Calculated properties

MgCdHgS3 (space group C2221) | MN12-SX | theoretical bandgap energy: 2.01 eV
LuF3 (space group P63/m), on the lattice of NpF3 | HSEsol | theoretical bandgap energy: 8.84 eV
TiMo2Ni (space group R-3m) | HSEsol | theoretical bandgap energy: 0.00 eV
Hg2Zn2SeTe3 (space group P3m1), cell parameters taken from Pb2Zn2SeTe3 | PBEsol+U | theoretical bandgap energy: 0.00 eV
Na2CaHfTe4 (space group P2/m), +2% biaxial strain in the (010) plane | DFT-r2SCAN | theoretical bandgap energy: 0.48 eV
SrPdSb2O6 (space group R3) | DD-PBE0 | theoretical bandgap energy: 1.48 eV
LiZrIrSn (space group F-43m) | DFT-HSE06 | theoretical bandgap energy: 2.19 eV
Ta3NbW2Ag2 (space group Pmm2) | MS-B86bl | theoretical bandgap energy: 0.00 eV
CoAg2CuIn2 (space group P3m1) | PBEsol+DMFT | theoretical bandgap energy: 0.00 eV
bismuth oxytelluride (space group I4/mmm) | DFT-HSE06 (remark: doubtful) | theoretical bandgap energy: 0.44 eV
NiAs-type CrTe (space group P63/mmc) | DFT-HSE06 | theoretical bandgap energy: 0.00 eV [experimental value: band gap 0 eV (B8_1 (NiAs type), metallic, no gap)]
CGe8Si3 (space group P3m1) | GFN1-xTB (tight binding) | theoretical bandgap energy: 0.00 eV
W4Cr9 (space group R-3m), -2.4% (0001) biaxial strain | DFT-r2SCAN | theoretical bandgap energy: 0.00 eV
CsCl-type TiIr, at 8 GPa | DFT-r2SCAN | theoretical bandgap energy: 0.00 eV [experimental value: TiIr (phase not stated) at ambient pressure: band gap 0 eV (a metal, no gap)]
Al2B3P4As (space group R3m), -1% (0001) biaxial strain | DFT-HSE06 | theoretical bandgap energy: 0.92 eV
Hf3TaS5Te3 (space group P3m1) | optB88-vdW | theoretical bandgap energy: 0.00 eV
NiRh7Pd2 (space group C2), +1.6% (001) biaxial strain | DFT-PBEsol | theoretical bandgap energy: 0.00 eV
PuRh2Si2 (space group I4/mmm) | DFT-HSE06 (remark: not the ground state) | theoretical bandgap energy: 0.00 eV
LaFI2 (space group R3m) | DD-RSH-CAM | theoretical bandgap energy: 4.59 eV
carbonyl sulfide (space group R3m), at 1.5 GPa | DD-r2SCANH | theoretical bandgap energy: 7.80 eV
Ta5Rh (space group Cmmm), uniaxial [100] strain of +1% | DFT-PBEsol | theoretical bandgap energy: 0.00 eV
Nb8Sn3AuC4 (space group Imm2) | DFT-r2SCAN | theoretical bandgap energy: 0.00 eV
AgZn5 (space group P4/mmm) | DFT-HSE06 | theoretical bandgap energy: 0.00 eV
MgY2Ag (space group P4/mmm) | DFT-r2SCAN | theoretical bandgap energy: 0.00 eV